Computed values

With a mean-field microkinetic model on optB88-vdW//rev-vdW-DF2 (worse than guessing on published processes), we obtain for the Cp2MoH2/purge/N2H4/purge sequence for thermal ALD of Mo on Mo(111) (doses: 10 Pa for 2 s then 100 Pa for 10 s, with 5 s purges) (remark: this model missed its lab check; the precursor already loosens a ligand as it lands; the model has no sink for the precursor's carbon, so any that stays limits growth; saturation is unsure, as dense layers rebuild the surface; no growth of Mo, with solid MoC favoured; that may be false, as this functional puts deposition too far uphill) a net growth per cycle (GPC) of Mo at 300 °C of 0.00 atoms/nm² and a net growth per cycle (GPC) of Mo at 400 °C of 0.00 atoms/nm².
Calculations on the band of the bend of OH bonded to Hf and two Zr (the higher in wavenumber of 2 such; one mode per cell) at the reacting site after the step O-HfCl3* + H2O → O-HfCl2(OH)* + HCl (earlier: HfCl4 binds at O-H and loses Cl as HCl) on ZrO2(-111) (monoclinic, hydroxylated, 4.5 bridging OH/nm²) (A_cell = 1.3 nm²) with rev-vdW-DF2 (remark: such values missed their lab check in r2SCAN+rVV10; the product may have lower forms) yield a harmonic vibrational wavenumber ν̃ of 852 cm^-1.
Calculations on vacancy-mediated scandium diffusion in tetragonal intermetallic Ru2Al3 in #139 (substitutional on the Ru site, paired with V_Ru) with r2SCAN meta-GGA (remark: not checked against measurements; a structure wasn't relaxed in its final electronic state) yield a solute–vacancy binding energy (positive = attractive) of 0.43 eV.
With r2SCAN + transition-state theory with a kT/h prefactor, we obtain for near-interface trivalent silicon (two Si back bonds, one O back bond), Al2O3 on Si(001) (0.6 Å into the Si from interface 2, the lower (001) face of Si against Al2O3, total charge 0, reaction: Si• + HF → Si-F + H) (remark: one path at one site in one model; the released atom ends up bonded, not free; an end point may not be fully relaxed; more than one step, with one saddle converged; the path dips below its start; not checked against measurements) a lg(kf/s⁻¹), ZPE-corrected, at 125 °C of 2.4 and a lg(kf/s⁻¹), ZPE-corrected, at 400 °C of 6.9.